AlP (110) (F-43m)/BaMg2P2 (0001) (P-3m1) heterointerface | r2SCAN+rVV10 with HSE06 band edges | valence offset (film less substrate): -0.0601 eV | conduction offset (film less substrate): 0.449 eV